When a (1 0 0)-oriented surface of Ti$_2$LaKO$_6$ (I-42m) (film thickness 10.9 Å) is calculated with PBE0, the electron affinity is 2.9 eV.
When Pd substituting for Pt in PtAs2 (Pa-3) (1 in 8) is calculated with LAK (remark: doubtful: it includes the strain energy of another functional's geometry), the substitution energy is 1.0 eV.
We ran GGA-PBEsol on a (1 0 0)-oriented surface of Pb$_2$SnCGe$_2$ (I-4m2) (film thickness 8.3 Å) and found that its work function is 4.4 eV.
We ran LDA on a (11-20) thin film of TaC (around 11 Å in thickness) and found that its density of states within about 0.2 eV of the Fermi level is 0.603 states/eV per atom.